Simulation summary

compound  symmetry  system  functional  remark  result
AlPdLa  Pnma, no. 62  -  HSE  -  volume 22.0 Å³/atom
PdPtSi4  R-3m, no. 166  -  GGA-PBEsol  -  energy of formation -0.37 eV/atom
TaCo6Ag5  Cmmm  -  PET-OMat-S (machine-learned potential)  -  bulk modulus 126 GPa
ZnN6  C2, no. 5  (001) in-plane biaxial strain of -3%  HSE  -  calculated smallest direct gap 4.974 eV; hole mass (harmonic mean over directions) 1.607 m_e; energy relative to the unstrained cell 4.524 meV/atom; mean in-plane stress, positive in tension -1.389 GPa
TiV2Se4Te2  P-6m2, no. 187  -  mBEEF  -  net moment 0.34 μB/atom
Cr4WTa5  P4/mmm, no. 123  -  GGA-PBEsol  without LO-TO splitting  top optical phonon 284 cm-1
CeIrAl4Sn2  P4/mmm  -  r²SCAN  -  energy of formation -0.55 eV/atom
CaLaGa4  F-43m  -  GGA-PBEsol  -  volume 20.5 Å³/atom